1. amorphous In-Zn oxide (In:Zn = 1:3), Zn atom (bonded to 4 O; to 5 O without the defect; 1.96 Å from the defect) at an O vacancy holding one H (charge -1; as H on metal; the missing O was bonded to 1 In and 3 Zn; nearest metals In at 1.7 Å, Zn at 1.9 Å, Zn at 2.0 Å, Zn at 2.2 Å and Zn at 3.1 Å): r2SCAN meta-GGA (remark: such values missed their lab check; a learned potential made the glass; it may ionize in a larger cell; metals trap two of the electrons, and in HSE06 such forms are almost never as stable as charge +1) quadrupole coupling C_Q of ⁶⁷Zn -17.3 MHz, field-gradient asymmetry η 0.20
2. amorphous In-Ga-Zn oxide (In:Ga:Zn = 2:1:3), Zn atom (bonded to 4 O; 3.25 Å from the defect) at an O vacancy (charge 0; the missing O was bonded to 3 In and 1 Zn; nearest metals In at 2.2 Å, In at 2.3 Å, Zn at 2.4 Å, Zn at 3.2 Å and Zn at 3.2 Å): HSE06 on r²SCAN geometries (remark: such values missed their lab check; a learned potential made the glass; it may ionize in a larger cell; includes a lasting rearrangement of the glass; the sign means little, as η is near 1) quadrupole coupling C_Q of ⁶⁷Zn 20.3 MHz
3. amorphous Ga-Zn-O with Ga:Zn = 1:5, Zn atom (bonded to 5 O; 3.45 Å from the defect) at an O vacancy holding one H (charge +1; as H on metal; the missing O was bonded to 1 Ga and 3 Zn; nearest metals Ga at 1.7 Å, Zn at 2.0 Å, Zn at 2.3 Å, Zn at 2.4 Å and Zn at 3.4 Å): r2SCAN meta-GGA (remark: such values missed their lab check; a learned potential made the glass) quadrupole coupling C_Q of ⁶⁷Zn -11.2 MHz, field-gradient asymmetry η 0.57
4. amorphous Ga-Zn-O with Ga:Zn = 1:2, Zn atom (bonded to 4 O and 1 H; to 4 O without the defect; 1.96 Å from the defect) at interstitial H (charge -1; as H on metal; nearest metals Zn at 1.6 Å, Zn at 2.0 Å, Zn at 2.7 Å, Zn at 2.9 Å and Zn at 3.0 Å): HSE06 on r²SCAN geometries (remark: such values missed their lab check; a learned potential made the glass; usually not the lowest form at this charge; includes a lasting rearrangement of the glass) quadrupole coupling C_Q of ⁶⁷Zn 20.5 MHz
5. amorphous In-Zn-O with In:Zn = 1:2, Zn atom (bonded to 4 O; 2.95 Å from the defect) at interstitial H (charge -1; as H on metal; nearest metals Zn at 1.8 Å, In at 2.0 Å, In at 2.1 Å, Zn at 2.9 Å and Zn at 2.9 Å): LAK on r²SCAN geometries (remark: such values missed their lab check; a learned potential made the glass; usually not the lowest form at this charge; includes a lasting rearrangement of the glass; the sign means little, as η is near 1) quadrupole coupling C_Q of ⁶⁷Zn 25.9 MHz
6. amorphous Ga-Zn oxide (Ga:Zn = 1:1), Zn atom (bonded to 5 O; 3.78 Å from the defect) at an O vacancy holding two H (charge +2; as one H on metal and a hydroxyl; the missing O was bonded to 2 Ga and 1 Zn; nearest metals Ga at 1.8 Å, Zn at 2.2 Å, Ga at 2.9 Å, Zn at 3.1 Å and Ga at 3.2 Å): LAK on r²SCAN geometries (remark: such values missed their lab check; a learned potential made the glass) quadrupole coupling C_Q of ⁶⁷Zn 19.0 MHz
7. amorphous In-Ga-Zn oxide (In:Ga:Zn = 1:1:4), Zn atom (bonded to 4 O; 3.11 Å from the defect) at interstitial H (charge +1; as a hydroxyl; nearest metals Zn at 2.3 Å, Ga at 2.4 Å, Zn at 2.5 Å, Ga at 2.6 Å and Zn at 3.1 Å): HSE06 on r²SCAN geometries (remark: such values missed their lab check; a learned potential made the glass; includes a lasting rearrangement of the glass; the sign means little, as η is near 1) quadrupole coupling C_Q of ⁶⁷Zn 6.4 MHz
8. amorphous In-Zn oxide (In:Zn = 1:5), Zn atom (bonded to 4 O; 2.59 Å from the defect) at interstitial H (charge -1; as a hydroxyl; nearest metals Zn at 2.5 Å, Zn at 2.6 Å, Zn at 2.6 Å, Zn at 2.7 Å and In at 2.7 Å): r2SCAN meta-GGA (remark: such values missed their lab check; a learned potential made the glass; it may ionize in a larger cell; metals trap two of the electrons, and in HSE06 such forms are almost never as stable as charge +1; includes a lasting rearrangement of the glass) quadrupole coupling C_Q of ⁶⁷Zn 20.0 MHz, field-gradient asymmetry η 0.60
9. amorphous In-Zn-O with In:Zn = 2:1, Zn atom (bonded to 4 O at 1.93 to 2.03 Å) (the lower in coupling of 2 such), quenched structure 4, no defects: HSE06 on r²SCAN geometries (remark: such values missed their lab check; a learned potential made the glass) quadrupole coupling C_Q of ⁶⁷Zn -16.2 MHz
10. a-In–Ga–Zn–O with cation ratio In:Ga:Zn = 1:3:6, Zn atom (bonded to 5 O; 3.78 Å from the defect) at an O vacancy (charge +2; the missing O was bonded to 2 Ga and 1 Zn; nearest metals Ga at 1.8 Å, Zn at 1.9 Å, Ga at 2.7 Å, In at 3.1 Å and Zn at 3.1 Å): LAK on r²SCAN geometries (remark: such values missed their lab check; a learned potential made the glass) quadrupole coupling C_Q of ⁶⁷Zn 6.0 MHz
11. amorphous Ga-Zn-O with Ga:Zn = 2:1, Zn atom (bonded to 4 O at 1.84 to 2.07 Å), quenched structure 5, no defects: r2SCAN meta-GGA (remark: such values missed their lab check; a learned potential made the glass) quadrupole coupling C_Q of ⁶⁷Zn -30.6 MHz, field-gradient asymmetry η 0.29
12. amorphous In-Ga-Zn oxide (In:Ga:Zn = 5:1:3), Zn atom (bonded to 4 O; to 5 O without the defect; 2.51 Å from the defect) at an O vacancy (charge +2; the missing O was bonded to 2 In and 2 Zn; nearest metals In at 2.3 Å, In at 2.5 Å, Zn at 2.5 Å, Zn at 2.7 Å and Zn at 2.8 Å): r2SCAN meta-GGA (remark: such values missed their lab check; a learned potential made the glass; includes a lasting rearrangement of the glass) quadrupole coupling C_Q of ⁶⁷Zn 20.0 MHz, field-gradient asymmetry η 0.83
13. low-density non-crystalline InGaZnO₄ (mass density 5.53 g/cm³), Zn atom (bonded to 5 O; 2.93 Å from the defect) at interstitial H (charge +1; as a hydroxyl; nearest metals Zn at 2.4 Å, Ga at 2.7 Å, Zn at 2.8 Å, Ga at 2.8 Å and Zn at 2.9 Å): LAK on r²SCAN geometries (remark: such values missed their lab check; a learned potential made the glass) quadrupole coupling C_Q of ⁶⁷Zn -20.4 MHz
14. amorphous Ga-Zn-O with Ga:Zn = 5:1, Zn atom (bonded to 5 O; 3.16 Å from the defect) at an O vacancy (charge 0; the missing O was bonded to 3 Ga; nearest metals Ga at 1.5 Å, Ga at 1.8 Å, Ga at 2.4 Å, Zn at 3.2 Å and Ga at 3.5 Å): LAK on r²SCAN geometries (remark: such values missed their lab check; a learned potential made the glass) quadrupole coupling C_Q of ⁶⁷Zn -24.8 MHz
15. a-In–Ga–Zn–O with cation ratio In:Ga:Zn = 2:3:1, Zn atom (bonded to 5 O; to 4 O without the defect; 2.34 Å from the defect) at interstitial H (charge -1; as a hydroxyl; nearest metals Zn at 2.3 Å, Zn at 2.4 Å, In at 2.6 Å, Ga at 2.6 Å and Ga at 2.7 Å): r2SCAN meta-GGA (remark: such values missed their lab check; a learned potential made the glass; metals trap two of the electrons, and in HSE06 such forms are almost never as stable as charge +1; includes a lasting rearrangement of the glass) quadrupole coupling C_Q of ⁶⁷Zn -8.7 MHz, field-gradient asymmetry η 0.46
16. a-In–Ga–Zn–O with cation ratio In:Ga:Zn = 3:2:1, Zn atom (with a share of the trapped electrons; neighbours O at 2.02, 2.06 and 2.10 Å; nearest metal Ga at 2.71 Å; 1.48 Å from the defect) at an O vacancy (charge 0; the missing O was bonded to 2 In, 1 Ga and 1 Zn; nearest metals Zn at 1.5 Å, Ga at 1.7 Å, In at 2.2 Å, In at 2.7 Å and In at 3.2 Å): HSE06 on r²SCAN geometries (remark: such values missed their lab check; a learned potential made the glass) quadrupole coupling C_Q of ⁶⁷Zn 11.5 MHz, field-gradient asymmetry η 0.54